DFT results

crystal & space group & case & method & remark & result \\
\hline
aqueous Si–O bond cleavage by H2O, assisted by H$_3$PO$_4$, in the low-k organosilicate model cluster Si(CH$_3$)$_2$(OH)-OH & - & with 3 extra explicit water molecules and 1 M etchant, via an associative route other than the lowest route identified & PBE0-D3(BJ)/SMD//B3LYP-D4 & this method missed its lab check & Gibbs energy barrier at 25 °C (largest rise from the reactants or any minimum reached first) 86.4 kJ/mol \\
hydroxylated m-HfO$_2$($\bar{1}$11) with terminal and bridging OH coverages of 2.3 and 2.3 nm⁻² & - & surface Hf atom (bonded to 6 O, and to O of the adsorbate; 1.6 Å below the adsorbate-free surface's top heavy atom) beside the adsorbed product of the step O-H* + O-Zr(OH)3* → (O)2Zr(OH)2* + H2O (earlier: ZrCl4 binds at O-H and loses Cl as HCl, then H2O replaces the grafted group's Cl with OH, releasing HCl (three times)), adsorbed at a surface density of 0.76 × 10¹⁴ per cm² & r2SCAN ΔSCF on r2SCAN+rVV10 geometries & its lab check passed, but had no case like this; its calibration, in a metal, may not carry over; the product may have lower forms; less sure for a transition metal in a compound & core-level Hf 4f7/2 binding energy (from the vacuum level of the adsorbate-free surface, calibrated to one measured line) 21.60 eV \\
Pt 2-atom cluster on dimerized Si(100)-(2×1) carrying a single H on every dimer atom & - & lowest-energy motif found, surface reactions not excluded & rev-vdW-DF2 & the same calculation in r2SCAN+rVV10 missed its lab check; an atom lies within the surface; the lowest form lies wholly beneath the top layer; another search's cluster is lower in this method; it reacts with the surface, and a lower structure may well be missing & binding energy per atom against isolated adatoms (positive if bound) 0.12 eV \\
the reaction Al(C2H5)3* → Al(C2H5)2* + C2H5* on Al-terminated RuAl(100) precovered with 1.9 chd per nm² & - & 1.61 nm² cell, chd: 1,3-cyclohexadiene & rev-vdW-DF2 & this method missed its lab check on clean surfaces' barriers; the barrier may be too high, as the path starts above the reactants' lowest state; the clean surface's cell may differ in width & energy of the transition state less that on the clean surface, both relative to the gas 0.20 eV \\
amorphous In-Ga-Zn oxide (In:Ga:Zn = 4:1:1) & - & O atom (of those within 4 Å) whose 1s level changes most at an O vacancy holding one H (charge +1) & DFT (r2SCAN) & such values missed their lab check; a learned potential made the glass; some sites include a lasting rearrangement of the glass & size of the quadrupole coupling C_Q of ¹⁷O (mean over 21 sites) 3.47 MHz; size of the quadrupole coupling C_Q of ¹⁷O (lowest of 21 sites) 0.75 MHz; size of the quadrupole coupling C_Q of ¹⁷O (highest of 21 sites) 5.96 MHz; scatter (1σ) of the size of the quadrupole coupling C_Q of ¹⁷O (over 21 sites) 1.51 MHz; size of the quadrupole coupling C_Q of ¹⁷O (mean over the 4 sites where it's bonded to 2 In and 1 Ga) 4.94 MHz; size of the quadrupole coupling C_Q of ¹⁷O (mean over the 3 sites where it's bonded to 3 In) 4.21 MHz \\
Mo3Si & Pm-3n & Cr migration by the vacancy mechanism, on Mo's site, paired with a vacancy of Mo, rich limits set by the pure elements or spontaneous vacancies, ignoring other compounds & optB86b-vdW on r2SCAN geometries & the same calculation in r2SCAN missed its lab check; diffusion in real samples may be far faster & activation energy of diffusion with equilibrium vacancies (Mo-rich) 4.70 eV; activation energy of diffusion with equilibrium vacancies (Si-rich) 4.29 eV \\
clean Cu$_2$O(111) slab & - & reaction CuCl(PMe3)* + H* (on O) → Cu vacancy holding 1 H + CuCl(PMe3)(g) at a top Cu atom (originally bonded to 1 O), A = 1.24 nm² per surface cell & RPBE//r2SCAN+rVV10 & not checked against measurements; a state may be metastable; its electronic state is in doubt & desorption energy of the etch product 1.16 eV \\
bare β-Si3N4(0001) & - & band of the N-C stretch of CH2 bonded to C and N (mixed with the C-C stretch of CH3 bonded to C; the 3rd highest in wavenumber of 4 such; 2 modes per cell) at the reacting site after the step Hf(NEtMe)4 → Hf(NEtMe)3* + NEtMe*, 1.5 nm² cell & rev-vdW-DF2 & the product may have lower forms & mean length of the stretching bonds 1.476 Å \\